| compound | case | method | remark | result |
|---|---|---|---|---|
| Si(100)-(2×1) surface with one OH and one H per dimer and all OH groups aligned on one side of the row | MoCl5 adsorbed, 1.18 nm² periodic slab model | r2SCAN+rVV10 | not checked against measurements; a lower, reacted state exists; includes a surface proton's move | molecular adsorption energy (negative if bound) -1.67 eV |
| bare Cu(110) | reaction [C4H9S]* + MoO2Cl2 → Cl* + [C4H9S]MoO2Cl at a full inhibitor layer of butanethiol (bound by BuSH → C4H9S* + ½ H2; 5.6 per nm²), 1.08 nm² cell, gas at 10 Pa | transition-state theory on rev-vdW-DF2//r2SCAN+rVV10 | not checked against measurements; a lower path may exist; from a constrained structure, not a true saddle; the top may be a constrained point on the way into the layer; with estimated vibrations | log10(r_net / s⁻¹) per site at 250 °C, competing reactions neglected -23.0; log10(r_net / s⁻¹) per site at 400 °C, competing reactions neglected -17.8; log10(r_net / s⁻¹) per site at 550 °C, competing reactions neglected -14.5 |
| hydroxylated monoclinic ZrO2(-111) facet bearing 4.5 bridging OH groups per square nanometer | reaction Ru(C6H6)(chd) → Ru(C6H6)* + chd (Ru(C6H6)(chd) = (benzene)(1,3-cyclohexadiene)ruthenium), 1.33 nm² supercell, gas pressure 10 Pa | transition-state theory on ωB97M-V//r2SCAN+rVV10 | r2SCAN+rVV10 missed its lab check on sticking probabilities; a lower path may exist | log10(r_net / s⁻¹) per site at 150 °C, competing reactions neglected -14.7; log10(r_net / s⁻¹) per site at 250 °C, competing reactions neglected -12.2; log10(r_net / s⁻¹) per site at 350 °C, competing reactions neglected -10.4; log10(r_net / s⁻¹) per site at 450 °C, competing reactions neglected -9.1 |
| a-HfO2 (6.7 OH/nm²) | H2O adsorbed on a full inhibitor layer of 1-hexyne (bound by BuCCH + OH* → C6H9* + H2O; 5.0 per nm²), 1.19 nm² periodic slab model | rev-vdW-DF2//r2SCAN+rVV10 | r2SCAN+rVV10 missed its lab check on layers' densities and losses; one patch of a glass that a learned potential made; the reference surface relaxed to a lower form | molecular adsorption energy (negative if bound) -0.81 eV |
| clean ruthenium (0001) surface | dicobalt hexacarbonyl tert-butylacetylene adsorbed on a full inhibitor layer of butanethiol (bound by BuSH → C4H9S* + ½ H2; 5.7 per nm²), less one molecule per cell,, 1.57 nm² supercell, gas pressure 10 Pa | transition-state theory on optB88-vdW//r2SCAN+rVV10 | not checked against measurements; with estimated vibrations | log10 of the equilibrium fractional coverage by the intact molecule at 250 °C, ignoring reactions -6.2 |
| methylated amorphous SiO2 (a model of SiOCH), with 2.8 Si-CH3 and 1.4 OH per nm² | reaction Co(CO)3(NO) → Co(CO)2(NO)* + CO at a full inhibitor layer of (dimethylamino)trimethylsilane (bound by SiMe3(NMe2) + H* → SiC3H9* + C2H7N; 0.7 per nm²), 1.45 nm² cell, gas at 10 Pa | transition-state theory on r2SCAN+rVV10 | not checked against measurements; from a constrained structure, not a true saddle; one patch of a glass that a learned potential made; the slab may have a lower form; with estimated vibrations | Arrhenius Ea of the reaction from the adsorbed state at 250 °C 1.57 eV; base-10 logarithm of the Arrhenius A factor for reaction from the adsorbed precursor state in s⁻¹ at 250 °C 13.3; log10 k_fwd (k_fwd in s⁻¹, adsorbed reactant) at 250 °C -1.9; base-10 logarithm of the reverse rate coefficient in s⁻¹ at 250 °C 11.1; log10 of the reaction probability at 250 °C -14.4 |
| (0001)-oriented 4H-SiC whose topmost Si atoms each carry one chemisorbed H | reaction Si-H* + Ru(tmm)(CO)3 → Si-Ru(CO)3(tmm·H)* (Ru(tmm)(CO)3 = tricarbonyl(trimethylenemethane)ruthenium), 0.98 nm² periodic slab model | HSE06-D3(BJ)//r2SCAN+rVV10 | not checked against measurements; on the hexagonally stacked one of this polytype's two terraces | reaction energy from the separated reactants to the adsorbed products -0.28 eV |
| clean tungsten (110) surface | reaction [C6H13F3NSi]* + Hf(NMe2)4 → NMe2* + [C6H13F3NSi]Hf(NMe2)3* (Hf(NMe2)4 = tetrakis(dimethylamido)hafnium) at a full inhibitor layer of (dimethylamino)dimethyl(3,3,3-trifluoropropyl)silane (bound by SiMe2(C2H4CF3)(NMe2) → SiC6H13NF3* + CH3*; 1.3 per nm²), 1.48 nm² supercell, gas pressure 10 Pa | transition-state theory on r2SCAN+rVV10 | not checked against measurements; an unconfirmed saddle; the reference layer relaxed to a lower form; with estimated vibrations | base-10 logarithm of the Arrhenius A factor for reaction from the adsorbed precursor state in s⁻¹ at 250 °C 8.5; log10 k_fwd (k_fwd in s⁻¹, adsorbed reactant) at 250 °C -15.0 |
| GaN(0001) with θ(OH) = 0.75 and θ(H2O) = 0.25 per top-layer Ga atom | inhibitor layer of butanethiol (bound by BuSH + OH* → C4H9S* + H2O), 1.05 nm² periodic slab model | optB88-vdW//r2SCAN+rVV10 | r2SCAN+rVV10 missed its lab check on layers' densities and losses; another form might fill its gaps; the slab has a lower form; this layer may not form | saturation coverage, until sites run out or further molecules gain over 0.6 eV less than the first 2.9 molecules per nm² |
| TiN(111), with a full layer of F in the places of the next N | tricarbonyl(2,3-dimethylbutadiene)ruthenium adsorbed, 0.93 nm² cell | r2SCAN+rVV10 | - | d_min(H_molecule–F_surface) 2.34 angstrom; net molecular charge in the adsorbed state (Bader partitioning) 0.02 e |
| non-crystalline Si3N4 with 4.3 surface NH2 and 4.3 surface NH per square nanometer | reaction Ir(MeCp)(chd) → Ir(MeCp)* + chd (Ir(MeCp)(chd) = (1,3-cyclohexadiene)(methylcyclopentadienyl)iridium), 1.16 nm² periodic slab model | r2SCAN+rVV10 | not checked against measurements; its edge-sharing tetrahedra may be unusually reactive; one patch of a glass that a learned potential made; the slab has a lower form | reaction energy from the separated reactants to the adsorbed products 1.76 eV; net reaction energy with reactants and products at infinite separation 2.17 eV; by-product desorption energy 0.42 eV |
| amorphous MoO3 with 4.1 OH per nm² (a model of molybdenum's native oxide) | MoO2Cl2 adsorbed on a full inhibitor layer of ethanol (bound by EtOH + OH* → C2H5O* + H2O; 3.4 per nm²), 1.46 nm² cell | ωB97M-V//r2SCAN+rVV10 | not checked against measurements; one patch of a glass that a learned potential made | molecular adsorption energy (negative if bound) -0.74 eV |